Calculated properties

formula  symmetry  system  theory  vacuum work function [eV]
AlIr₄Sc₃(011) surface  Pmmm, #47  outermost layer a half layer of ScIr, subsurface ScIr and ScIr  r²SCAN  3.3
CaCu5-type Cu₅La(101̄0) surface  P6/mmm, #191  outermost layer Cu, subsurface 2 Cu  r²SCAN  4.3
Ni₇Zr₂(001) surface  C2/m, #12  outermost layer 2 Ni, subsurface Zr  r²SCAN  4.9
SnIn₃Pd₄Ba₂(001) surface  P4̄m2, #115  outermost layer a half layer of Ba, subsurface Pd  r²SCAN  2.0
full-Heusler SnTiCo₂(100) surface  -  outermost layer 2 Co, subsurface TiSn  r²SCAN  4.1
InPd₃(110) surface  Pm3̄m, #221  outermost layer a half layer of Pd, subsurface PdIn  r²SCAN  4.5
Hf6PtAl2  P-62m  (11-20) surface, ending in 2 Hf over Hf  r²SCAN  3.7
Cu2HgSnSeS3  Cm  (11-1) surface, ending in S over Cu  r²SCAN  6.0
Zr3NiRhPdAl3  P-6  (10-10) surface, ending in half a plane of Al over Pd  r²SCAN  4.3
Co₆MgAsP₃(011) surface  Amm2, #38  outermost layer Mg, subsurface 2 Co  r²SCAN  3.8
Nb2Rh2GaSb  I-42d  (101) surface, ending in half a plane of Rh over NbSb, Rh and NbGa  r²SCAN  4.1
Sr2MgAu4Al3  P-4m2  (001) surface, ending in Sr over Al  r²SCAN  2.0